Simulation summary

compound & space group & system & functional & remark & workfunction [eV] \\
\hline
tetragonal Al2Au7Mg & I4/mmm, No. 139 & (1 1 0)-oriented surface, slab thickness = 4.3 Å & PBEsol & - & 4.66 \\
Sc5PSe4 & I4/m & (100) surface, 4.3 Å film & HSE03 & - & 2.98 \\
orthorhombic Nb5Te & Cmmm, No. 65 & (0 1 0)-oriented surface, slab thickness = 13.7 Å & TASK & - & 4.49 \\
tetragonal Zn3AuPt2 & P4/mmm, No. 123 & (1 1 0)-oriented surface, slab thickness = 4.0 Å & PBEsol & - & 4.85 \\
Ag3Sn & - & (100) film, about 9 Å thick ({11-20} on the underlying hexagonal axes), with Au for the outermost Ag & N12 & - & 4.28 \\
Au4PdCa5 & - & (110)-oriented film, thickness: approx. 8 Å & HSEsol & - & 2.91 \\
orthorhombic BiCu3Se4 & Pmn21, No. 31 & (1 1 0)-oriented surface, slab thickness = 10.4 Å & r2SCAN & - & 5.02 \\
NbW4Mo5 & P4/mmm & (110) surface, 8.9 Å film & r2SCAN+SOC & - & 4.69 \\
ScTi3In3 & P63/m & (10-11) surface, 7.8 Å film & PBEsol & - & 3.97 \\
LaFI2 & - & Ba substituting for La in a sheet, 1 in 9 & r2SCAN & - & 6.86 \\
hexagonal Sn2Pd6Si & P-62m, No. 189 & (10-10)-oriented surface, slab thickness = 18.0 Å & OFR2 & - & 4.52 \\
rhombohedral NbHf2TiC4 & R3m, No. 160 & (11-20)-oriented surface, slab thickness = 6.4 Å & PBEsol & - & 3.55 \\
tetragonal GaReSi & P4/nmm, No. 129 & (1 1 0)-oriented surface, slab thickness = 11.2 Å & r2SCAN & - & 4.35 \\
Sn4TiSe10 & - & neutral Se vacancy (VSe) (site 5 of 5) in a sheet, calculated in a cell of 30 atoms & r2SCAN+rVV10 & - & 5.18 \\
tetragonal W5Ta4 & I4/mmm, No. 139 & (1 0 1)-oriented surface, slab thickness = 12.1 Å & BEEF-vdW & - & 4.17 \\
Mg4ScZn5 & P4/mmm & (110) surface, 6.9 Å film & r2SCAN & doubtful: the cells may differ in a second way, such as a distortion that only some of them made, so their differences needn't come from the stated change & 3.98 \\